Computed values

Crystal; Space group; Method; Result
SrEu2SbBr3; P4/mmm; r²SCAN+rVV10; "field gradient Vzz (Sr) -9.14 ×10²¹ V/m²; field gradient's asymmetry (Sr) 0.00; quadrupole coupling size (Sr) 67.4 MHz; highest NQR line (Sr) 11.2 MHz; field gradient Vzz (Eu) -20.1 ×10²¹ V/m²; field gradient's asymmetry (Eu) 0.04"
CaNi5Ge3; P4/mbm; r2SCAN; "plasma frequency 2.91 eV; rms Fermi velocity 3.23 ×10⁵ m/s; resistivity times mean free path 20.3 ×10⁻¹⁶ Ω m²; lowest plasma frequency 1.71 eV; highest plasma frequency 3.36 eV; resistivity times mean free path along best axis 15.7 ×10⁻¹⁶ Ω m²"